First-principles data

Task: estimate the mTASK result for TiNbF6 (Fm-3m).
Answer: largest single-site spin moment (m_max) 1.725 μ_B